Computed values

Br3Cl3TiZr (space group P31m, #157) (+1% (0001) biaxial strain) was studied in vdW-DF-C09, where its magnetic moment equals 0.04 μ_B/atom.